Calculated properties

VBrCl in Cm, at 2 GPa | PBE0 | magnetization M: 0.00 μ_B/atom
19H-SiC, +1.5% biaxial strain in the (0001) plane | Tersoff (force field) | strain energy Es: 8.346 meV/atom | mean in-plane stress (negative in compression): 8.375 GPa